Computed values

2H-WS₂, N-H pair (N_S–Hᵢ), 2H phase, experimental lattice constants, charge state 0, C_3v symmetry by HSE -> nitrogen–hydrogen bond distance in the defect center 1.014 Å
Ir(111)-(2×2) with 0.25 ML of O in fcc sites, N atom (bonded to H, and to 3 Ir of the surface) of intact adsorbed NH, surface concentration Γ = 0.98 nm⁻² by r2SCAN+rVV10 -> interatomic distance between bonded N and H atoms 1.02 Å, shortest N(adsorbate)–Ir(surface) bond length 1.99 Å, longest adsorbate–surface N–Ir bond 2.01 Å, height relative to the topmost heavy atom of the surface before adsorption 0.1 Å
pristine monoclinic HfO₂(1̄11), N atom (bonded to H, C and Si, and to Hf of the surface; donating an H bond to O; one of 2 alike) of intact adsorbed SiH2(NHtBu)2, surface concentration Γ = 0.76 nm⁻² by r2SCAN+rVV10 (remark: at best metastable, as a reacted form is lower) -> interatomic distance between bonded N and H atoms 1.03 Å, interatomic distance between bonded N and C atoms 1.50 Å, interatomic distance between bonded N and Si atoms 1.85 Å, interatomic distance of the N-Hf bond (adsorbate to substrate) 2.42 Å, donated H-bond length (H···O) 2.24 Å, height relative to the topmost heavy atom of the surface before adsorption 1.2 Å
cuprite Cu₂O, N-H pair (N_O–Hᵢ), Cs-symmetric defect, net charge 0 by r²SCAN (remark: the structure may be metastable in r2SCAN) -> nitrogen–hydrogen bond distance in the defect center 1.047 Å, net spin magnetic moment 0 Bohr magnetons
Si(111)-2×2 with adatoms plus rest atoms, clean, N atom (bonded to 2 H and C) of intact adsorbed aniline, surface concentration Γ = 0.65 nm⁻² by r2SCAN+rVV10 (remark: the real surface's full reconstruction is left out) -> interatomic distance between bonded N and H atoms 1.01 Å, interatomic distance between bonded N and C atoms 1.38 Å, height relative to the topmost heavy atom of the surface before adsorption 2.3 Å
(0001)-oriented β-Si₃N₄ with surface concentrations of 6.0 × 10¹⁴ OH/cm² and 6.0 × 10¹⁴ NH/cm², N atom (in C8H25N4Ti; bonded to H, 2 C and Ti; donating an H bond to O) of reacted Ti(NMe2)4 (turned into C8H25N4Ti (with H from the slab, on O)), surface concentration Γ = 0.67 nm⁻² by r2SCAN+rVV10 (remark: the surface is metastable, as it has a lower form; other products may be lower) -> interatomic distance between bonded N and H atoms 1.02 Å, smallest bonded N–C distance 1.47 Å, longest N-C bond distance 1.48 Å, interatomic distance between bonded N and Ti atoms 2.23 Å, donated H-bond length (H···O) 2.30 Å, height relative to the topmost heavy atom of the surface before adsorption 2.1 Å
(2×2)-O/Ru(0001) (0.25 ML, hcp hollow), N atom (bonded to 2 H and C, and to Ru of the surface) of intact adsorbed (3-aminopropyl)triethoxysilane, surface concentration Γ = 0.57 nm⁻² by r2SCAN+rVV10 -> interatomic distance between bonded N and H atoms 1.02 Å, interatomic distance between bonded N and C atoms 1.49 Å, interatomic distance of the N-Ru bond (adsorbate to substrate) 2.25 Å, height relative to the topmost heavy atom of the surface before adsorption 1.1 Å
(101̄0) surface of GaN with one NH₂ group bound to each outermost gallium atom and one hydrogen atom to each outermost nitrogen atom, surface N atom (bonded to 2 H and Ga, and to Mo of the adsorbate; 0.1 Å above the adsorbate-free surface's top heavy atom) beside intact adsorbed MoO2Cl2, surface concentration Γ = 1.01 nm⁻² by r2SCAN+rVV10 -> interatomic distance between bonded N and H atoms 1.02 Å, interatomic distance between bonded N and Ga atoms 1.91 Å, bond length between surface N and adsorbate Mo 2.40 Å